Calculations on Pd₂Ge₃ (space group Pnma, no. 62) with SevenNet-0 (machine-learned potential) (remark: doubtful: it relaxed to a cell whose proportions differ from the given one's by over 8%) yield an incompressibility of 95 GPa.

Calculations on a neutral Au-on-Sc antisite (site 2 of 2) in ScAuSi (space group P-6m2) (24-atom cell, from the pure elements) with SevenNet-l3i5 (machine-learned potential) yield an E_form of 2.17 eV.

Calculations on a neutral Ir vacancy in ScFeIrRh (space group F-43m) (32-atom cell, from the pure elements) with SevenNet-0 (machine-learned potential) yield an E_form of 1.02 eV.

Calculations on a TiAu₂Cu(110) slab (space group P4/mmm, no. 123) (film thickness 4.2 Å) with BEEF-vdW yield a mean density of states in a window of roughly ±0.2 eV centred on E_F of 0.675 states/eV per atom and a near-E_F spin polarization of 30.11 %.